rock-salt CsCl by DFT-LDA -> B_0 20 GPa; vs experiment: CsCl (CsCl structure, Pm-3m): bulk modulus = 17.3 GPa (300 K)
LaScInN3 in I4mm, No. 107 by r²SCAN -> hole effective mass (harmonic mean over directions) 0.477 m₀